Computed values

When Ge1 O7 Sc1 Si1 Y1 (No. 1) is calculated with r2SCAN meta-GGA, the mixing energy relative to Sc2GeSiO7 and Y2GeSiO7 in the Cm structure is -4.582 meV per atom.